First-principles data

PBEsol ΔSCF on r²SCAN geometries run on α-quartz silica (P3221), vacancy–H defect pair (Vac_O–H_i), charge -1, atom: Si with 1 H at 1.53 Å, 3 O at 1.69 to 1.77 Å and 1 Si at 2.43 Å, 1.2 Å from the defect (remark: such values missed their lab check; the frozen core may make Si's shifts 10 to 20% too large) finished: core-level Si 2p binding-energy shift (relative to the perfect crystal) = -2.58 eV
DFT (r2SCAN) run on Na interstitial in a-Si3N4, Fermi level at mid-gap (remark: not checked against measurements; a learned potential made the glass; the guest binds to a flaw of the glass in some cells) finished: most stable charge state = 1 e
DD-RSH-CAM run on β-silicon nitride, Al incorporated on the Si sublattice (remark: this method missed its lab check) finished: transition level above valence band (0/-1) = 1.33 eV, transition level below conduction band (0/-1) = 5.55 eV
harmonic transition-state theory on optB88-vdW//rev-vdW-DF2 run on the reaction HCN* → CN* + H* on Si-terminated Mo3Si(110) (remark: the same calculation in rev-vdW-DF2 missed its lab check on barriers) finished: log10 of the forward rate constant in s⁻¹ (200 °C) = 4.7, log10 of the forward rate constant in s⁻¹ (300 °C) = 6.3, log10 of the forward rate constant in s⁻¹ (400 °C) = 7.4, log10 of the backward rate constant in s⁻¹ (300 °C, per site at unit coverages) = 11.9, log10 of the reaction probability per collision from the gas (300 °C) = 0.0
ωB97X-D3(BJ) run on transition state for the gas-phase ligand-exchange reaction SiH(CH3)3 + Zn(C2H5)2 → SiH(CH2CH3)(CH3)2 + Zn(C2H5)(CH3), singlet path finished: magnitude of the imaginary frequency = 253 cm-1, Si-Zn distance (additional bond between the two reactants) = 2.44 Å, Si-Zn Mayer bond order (additional bond between the two reactants) = 0.27, total Hirshfeld charge on the first reactant's atoms = -0.16 e
ωB97M-V//ωB97X-D3(BJ) run on gas-phase dissociation MeNHNH2⁺ → NH2NHCH2 + H⁺, parent molecule: methylhydrazine (remark: not checked against measurements) finished: dissociation energy at 0 K = 9.87 eV
r²SCAN+rVV10 run on one Zr atom on free-standing pristine monolayer 1T-PtSe2, where it lands, in a periodic sheet of 48 atoms (remark: the spin state depends on the k-mesh) finished: highest filled level relative to the vacuum (on the atom's side) = -4.07 eV, lowest empty level relative to the vacuum (on the atom's side) = -3.84 eV
ωB97M-V//ωB97X-D3(BJ) run on the gas-phase dissociation IrF2Cl2⁻ → IrF2Cl + Cl⁻ (remark: not checked against measurements) finished: dissociation energy at 0 K = 3.47 eV
DD-r²SCAN run on GaN (gallium nitride), As incorporated on the Ga sublattice, net spin 1 μB at charge +1 and 0 μB at charge 0 (remark: one charge is never the lowest (negative U); such values missed their lab check) finished: relaxation energy (charge +1, from the geometry of charge 0) = 1.36 eV, Huang Rhys factor (charge +1, from the geometry of charge 0) = 40, effective phonon energy (charge +1, along the +1/0 configuration coordinate) = 32 meV, relaxation energy (charge 0, from the geometry of charge +1) = 1.03 eV, Huang Rhys factor (charge 0, from the geometry of charge +1) = 26, effective phonon energy (charge 0, along the +1/0 configuration coordinate) = 36 meV
PBEsol ΔSCF on r²SCAN+rVV10 geometries run on bare GaAs(110), surface Ga atom (bonded to 3 As, and to O of the adsorbate; 0.4 Å below the adsorbate-free surface's top heavy atom) beside intact adsorbed acetylacetone (enol), coverage 0.74 per nm² (remark: its lab check passed, but had no case like this; its calibration, in a metal, may not carry over) finished: core-level Ga 2p3/2 binding energy (from the vacuum level of the adsorbate-free surface, calibrated to one measured line) = 1121.84 eV
PBE0-D3(BJ)//ωB97X-D3(BJ) run on gas-phase dissociative electron attachment e⁻ + Se(SiMe3)Cl → Se(SiMe3)⁻ + Cl (remark: not checked against measurements) finished: thermochemical threshold energy at 0 K = 0.30 eV
transition-state theory on r²SCAN-D4//PBE0-D3(BJ) run on gas-phase reaction WCl5 + H2O → WCl4(OH) + HCl (remark: not checked against measurements; spin-orbit coupling is treated only roughly; the barrier from the reactants' complex may be much higher) finished: log10 of the rate per molecule in s⁻¹ under 100 Pa of the co-reactant (200 °C) = 2.4, log10 of the rate per molecule in s⁻¹ under 100 Pa of the co-reactant (300 °C) = 2.5, log10 of the rate per molecule in s⁻¹ under 100 Pa of the co-reactant (400 °C) = 2.6